DFT results

TaMoSSe3 (P3m1) by PBE+D3(BJ) -> electronic density of states near the Fermi level (within about 0.2 eV) 0.444 states/eV per atom, direction-averaged Drude plasma frequency 1.955 eV, in-plane Drude plasma frequency 2.347 eV, unscreened plasma frequency along c 0.672 eV, ⟨ρλ⟩ (orientational average) 31.57 10⁻¹⁶ Ω m², product of resistivity and electron mean free path in the ab plane 21.82 10⁻¹⁶ Ω m²